Calculated properties

O_i point defect near the interface of a-HfO2 on a-In3GaZn2O8, 1.4 Å into the amorphous HfO2 from interface 2, bonded to 2 Hf + 1 O at charge 0, bonded to 2 Hf + 1 Zn at charge -2 / DFT (r2SCAN) (remark: one site in one model; a metastable level in HSE06; the defect moves or rebonds away from this site; not converged with the cell's size; the same calculation in HSE06 missed its lab check) / (-1/-2) charge transition level above the VBM of amorphous In3GaZn2O8: 0.42 eV
missing O atom with N added, near the boundary of amorphous Al2O3 on amorphous In3GaZn2O8, 0.4 Å into the amorphous Al2O3 from interface 2 / TASK (remark: one site in one model; a metastable level in HSE06; the defect moves or rebonds away from this site; includes a wider rearrangement of the stack; the same calculation in HSE06 missed its lab check) / (+4/+3) charge transition level above the VBM of amorphous In3GaZn2O8: 0.79 eV / (+3/+2) charge transition level above the VBM of amorphous In3GaZn2O8: 0.42 eV